Computed values

According to PBE+SOC, Cu5Pd in C2/m (ε_biax = +1.6% in the (010) plane) has a density of states within about 0.2 eV of the Fermi level of 0.337 states/eV per atom.

At the HSEsol level, a sheet of SnSSe shows a theoretical smallest direct gap of 1.156 eV.

According to PBEsol, a two-dimensional crystal of HfBr2 (hafnium dibromide) (remark: doubtful) has a hole mass (harmonic mean over directions) of 0.846 m_e.

At the r2SCAN level, MoSe4Ta in P-6m2 (ε_biax = +2% in the (0001) plane) shows a density of states within about 0.2 eV of the Fermi level of 0.411 states/eV per atom.

According to PBEsol+U, a two-dimensional crystal of CrSBr (chromium sulfide bromide) (in-plane uniaxial ε = +2.4%, ⊥ shortest lattice translation, other dimensions kept constant) has an electron affinity of 6.08 eV.

According to PBE, N2TiZr in P4/mmm (ε_biax = -1.2% in the (001) plane) has a volume of 10.8 Å³/atom.

According to r2SCAN, AlIn2N4Y in Ama2 has an energy of formation of -0.84 eV/atom.

According to PBEsol, BaCaO6Ti2 in Fm-3m has a lowest optical phonon at the zone centre (negative if imaginary) of -142.8 cm⁻¹, a mean electronic relative permittivity of 6.564, a long-wavelength refractive index (mean over directions) of 2.562 and a birefringence (extraordinary less ordinary index) of 0.000.